Calculated properties

r2SCAN predicts that Ta$_{8}$Nb$_{2}$Hg$_{4}$C$_{5}$ (P$\bar{3}$m1) (face: (0 1 6)) has a mean surface energy of the equilibrium shape of 0.64 J/m², a share of the equilibrium shape on its main form of face of 78 %, a flatness of the equilibrium shape of 7.28, an elongation of the equilibrium shape of 1, a sphericity of the equilibrium shape of 0.50 and a formation energy of a 5 nm particle of -0.359 eV per atom.